crystal & space group & case & functional & remark & γ_surf [J m⁻²] & experiment \\
\hline
anti-ThCr2Si2-type Ce2BiO2 & - & (101)-oriented surface, 7.7 Å thick film & MACE-MPA-0 (machine-learned potential) & - & 0.73 & - \\
PbMgSe2 & R-3m & (11-20)-oriented surface, 4.1 Å thick film & PET-OMat-S (machine-learned potential) & - & 0.18 & - \\
face-centered cubic Al & - & (110)-oriented surface, 11.4 Å thick film & WC & - & 1.10 & Al (Fm-3m): mean surface energy 1.08 J/m² (at the melting point) \\
KGdOSe & R3m & (11-20) surface, 3.8 Å film & SevenNet-l3i5 (machine-learned potential) & - & 0.32 & - \\
InGa2N3 & Cmc2_1 & (100)-oriented surface, 5.0 Å thick film & PBEsol & - & 1.80 & - \\
ordered TiSi0.5Ge0.5 & P2_1/m & (010)-oriented surface, 9.1 Å thick film & PET-MAD-S 1.6 (machine-learned potential) & - & 1.79 & - \\
NiO & Fm-3m & (001)-oriented surface, 8.4 Å thick film & PBE & not the ground state & 0.61 & - \\
Pb2SeTe & P-1 & (001) surface, 7.3 Å film & PBEsol & - & 0.44 & - \\
Ge3SSeTe & P3m1 & (11-20)-oriented surface, 5.9 Å thick film & WC & doubtful: it includes the strain energy of another functional's geometry & 0.54 & - \\
zincblende InP & - & (110)-oriented surface, 6.2 Å thick film & PBE & doubtful: it includes the strain energy of another functional's geometry & 0.62 & surface energy 0.86 J/m² (single crystal, (110) face, indentation bend fracture) \\
YRu2P2 & I4/mmm & (100)-oriented surface, 8.0 Å thick film & MACE-MPA-0 (machine-learned potential) & - & 1.67 & - \\
bcc Fe & Im-3m & (001)-oriented surface, 21.3 Å thick film & EAM (force field) & - & 2.46 & Fe (δ, Im-3m): mean surface energy 2.08 J/m² (solid at melting point) \\